{"compound": "K4Sc2In2PO7", "space_group": "P1", "system": "middle pair", "method": "DFT-LDA", "remark": "doubtful: it includes the strain energy of another functional's geometry", "interaction energy of the pair (negative for attraction) [eV]": -2.940}
{"compound": "BaPdCl₄", "space_group": "Pbcn", "method": "TASK", "remark": "doubtful", "calculated widest gap near the Fermi level [eV]": 4.206}
{"compound": "Ca₂ScTaO₆", "space_group": "Fm3̄m", "method": "rSCAN", "calculated band gap [eV]": 3.72}
{"compound": "Gd2NCl3", "space_group": "Pbcn", "system": "neutral Cl vacancy (8-fold site), 24-atom cell", "method": "DFT (PBEsol)", "remark": "doubtful", "calculated widest gap near the Fermi level [eV]": 1.827}
{"compound": "MgScSe₂", "space_group": "P3̄m1", "system": "nitrogen atom occupying a selenium lattice site (next to 3 Mg and 3 Sc), 1 out of 18", "method": "rMS-RPBEl", "density of states within about 0.4 eV of the Fermi level [states/eV per atom]": 0.315}
{"compound": "V₂WSi₂", "space_group": "P4/mbm", "system": "germanium atom occupying a silicon lattice site, 1 out of 12", "method": "r2SCAN meta-GGA", "lattice constant a [Å]": 6.456, "lattice constant c [Å]": 3.226, "mean distance from the doped site to its 9 nearest neighbours [Å]": 2.529, "change in volume per atom [%]": 0.595}
{"compound": "Sc2AlSi2", "space_group": "P4/mbm", "method": "r2SCAN meta-GGA", "lattice constant a [Å]": 6.574, "lattice constant c [Å]": 4.010, "density [g/cm³]": 3.316, "mean distance to the nearest neighbour [Å]": 2.546, "shortest distance between two atoms [Å]": 2.347}
{"compound": "MoAl", "space_group": "P4/nmm", "method": "HSEsol", "calculated band gap [eV]": 0.00}
{"compound": "AlInB₄SbAs₅", "space_group": "Cm", "method": "BEEF-vdW", "remark": "doubtful: it includes the strain energy of another functional's geometry", "energy of mixing from Al2B4SbAs5 and In2B4SbAs5 in the Cm structure [meV/atom]": 45.13}
{"compound": "VNiGe", "space_group": "P21/m", "system": "(010) surface, 10.1 Å film", "method": "r2SCAN meta-GGA", "work function [eV]": 4.64}
{"compound": "CsRbBi₂S₄", "space_group": "C2", "system": "(100) face, film thickness 7.8 Å", "method": "r2SCAN meta-GGA", "electron affinity [eV]": 2.27}
{"compound": "Ga₆N₃P₂As", "space_group": "C222", "system": "mercury atom occupying a gallium lattice site (site 2 of 2), 8.33% Hg doping", "method": "HISS", "remark": "doubtful: the cells may be in different spin or electronic states, so their differences needn't come from the stated change", "calculated widest gap near the Fermi level [eV]": 0.736}